Computed values

| compound | space group | system | method | result |
|---|---|---|---|---|
| (11-20)-oriented HgZn$_3$S$_3$Se surface | R3m | t$_{film}$ = 3.9 Å | r²SCAN | ionization energy 6.14 eV |
| Ti$_5$Se$_8$ | C2/m | neutral titanium-site vacancy (site 2 of 3), 26 atoms per supercell | rev-vdW-DF2 | N(E) within ~0.4 eV of E$_F$ 0.512 states/eV per atom |
| (11-20)-oriented Cd$_4$S$_3$Te surface | R3m | t$_{film}$ = 8.5 Å | PBEsol | surface energy γ 0.31 J m-2 |
| (100)-oriented Li$_2$RaSnSe$_4$ surface | I-42m | t$_{film}$ = 10.7 Å | HSE06 | calculated band gap E$_g$ 2.90 eV |